Computed values

compound; symmetry; system; functional; result
Zn₇S₃SeTe₃; R3m, rhombohedral; -; r²SCAN; density of states within about 0.4 eV of the Fermi level 0.210 states/eV per atom
Nb₄ZrC₃; P6₃/mmc, hexagonal; -; OFR2; density of states within about 0.4 eV of the Fermi level 0.561 states/eV per atom
SrAs₄O₆Br₂; I4/mmm, tetragonal; -; AM05; density of states within about 0.4 eV of the Fermi level 0.102 states/eV per atom
La₂MnO₄; I4/mmm, tetragonal; -; DFT-LDA; "density of states within about 0.4 eV of the Fermi level 0.280 states/eV per atom; spin polarisation near the Fermi level -50.84 %; largest spin moment on one atom 3.546 μB"
Ni₂AgPb; P4/mmm, tetragonal; -; WC; density of states within about 0.4 eV of the Fermi level 0.610 states/eV per atom
CoNiSi; Pnma, orthorhombic; at 10 GPa; GGA-PBEsol; density of states within about 0.4 eV of the Fermi level 0.749 states/eV per atom
MgPd₄O₈; R3̄m, rhombohedral; -; r²SCAN; density of states within about 0.4 eV of the Fermi level 0.611 states/eV per atom
YNi₄B; P6/mmm, hexagonal; +1% biaxial strain in the (0001) plane; BLYP; density of states within about 0.4 eV of the Fermi level 0.585 states/eV per atom
Ba₂SrFe₃O₉; P3̄m1, trigonal; +0.75% shear strain between [11-20] and [1-100]; GGA-PBEsol; "density of states within about 0.4 eV of the Fermi level 0.245 states/eV per atom; spin polarisation near the Fermi level -28.09 %; largest spin moment on one atom 2.761 μB; energy relative to the unstrained cell 0.213 meV/atom; shear stress 0.796 GPa"
HfMoSe₃Te; Pm, monoclinic; -; rVV10; "density of states within about 0.4 eV of the Fermi level 0.614 states/eV per atom; spin polarisation near the Fermi level 8.65 %; largest spin moment on one atom 0.966 μB"
IrRh₂Pt₁₂; I4/m, tetragonal; at 10 GPa; vdW-DF3-opt2; density of states within about 0.4 eV of the Fermi level 1.486 states/eV per atom
FeNi2B; Pnma; +1.5% biaxial strain in the (001) plane, other dimensions held; r²SCAN; "density of states within about 0.4 eV of the Fermi level 0.597 states/eV per atom; spin polarisation near the Fermi level -42.42 %; largest spin moment on one atom 2.832 μB"